Simulation summary

| formula | symmetry | functional | result |
|---|---|---|---|
| Am2SrBaO6 | P21/m | HSE06 hybrid DFT | calculated band gap 2.4 eV |
| In3AuLa3 | C2/m | r2SCAN meta-GGA | states at the Fermi level per eV per atom of its element (La 5d) 0.72; states at the Fermi level per eV per atom of its element (La 4f) 0.076; states at the Fermi level per eV per atom of its element (Au 5d) 0.078; states at the Fermi level per eV per atom of its element (In 5s) 0.018; states at the Fermi level per eV per atom of its element (In 5p) 0.49 |
| Tl3BrF2 | P21/m | r2SCAN+rVV10 | gap slope with pressure -187 meV/GPa; calculated gap slope with log volume 3.49 eV; calculated least direct gap slope with log volume 3.53 eV; hydrostatic bulk modulus 18.7 GPa |
| Cu3HoPb2Sr2O8 | P21/c | r2SCAN meta-GGA | volume 14 Å³ per atom |
| Ga3Ni2Mn | P4/mmm | r2SCAN meta-GGA | volume 13 Å³ per atom |
| Co2EuP2 | I4/mmm | r2SCAN meta-GGA | mean Bader charge (Eu) 1.40 e; mean Bader charge (Co) 0.10 e; mean Bader charge (P) -0.80 e |
| Cu3GeO2(PO4)2 | P21/m | r2SCAN shifted to the HSE06 gap | onset of direct absorption at 1 per μm 4.23 eV; calculated onset above band gap 0.03 eV; onset of direct absorption at 10 per μm 4.29 eV; direct absorption at 589 nm 0.00 per μm; efficiency of an ideal solar cell 0.5 μm thick by direct absorption 0.0 % |
| TaRuRhAl | F-43m | r2SCAN meta-GGA | states at the Fermi level per eV per atom of its element (Ta 5d) 0.66; states at the Fermi level per eV per atom of its element (Ru 4d) 0.65; states at the Fermi level per eV per atom of its element (Rh 4d) 0.75; states at the Fermi level per eV per atom of its element (Al 3p) 0.21 |